First-principles data

hexagonal HgWSe2 (P-6m2, no. 187) by r2SCAN+rVV10 → magnetization M 0.00 Bohr magnetons per atom
HfBrCl (P21/m) by r2SCAN+rVV10 → magnetization M 0.00 Bohr magnetons per atom
hexagonal YNi6B4 (P-6m2, no. 187) by r2SCAN → magnetization M 0.00 Bohr magnetons per atom
orthorhombic PtC2O2Cl2 (Cmcm, no. 63) by r2SCAN+D4 → magnetization M 0.00 Bohr magnetons per atom
triclinic MgMnTiVO6 (P1, no. 1) by r2SCAN → magnetization M 0.00 Bohr magnetons per atom
orthorhombic Cs3Au2Br (Cmcm, no. 63) by r2SCAN+rVV10 → magnetization M 0.00 Bohr magnetons per atom
RbKFe2F6 (I422) by r2SCAN+U → magnetization M 0.00 Bohr magnetons per atom
LiWS2 (P-1) by r2SCAN → magnetization M 0.00 Bohr magnetons per atom
monoclinic EuTa2O6 (C2/m, no. 12) by PBE → magnetization M 0.78 Bohr magnetons per atom
tetragonal Cs3RhH4 (I4/mmm, no. 139) by r2SCAN → magnetization M 0.00 Bohr magnetons per atom
monoclinic NaLaNiWO6 (P21, no. 4) by r2SCAN → magnetization M 0.00 Bohr magnetons per atom
cubic LiRu2Si (Fm-3m, no. 225) by r2SCAN → magnetization M 0.00 Bohr magnetons per atom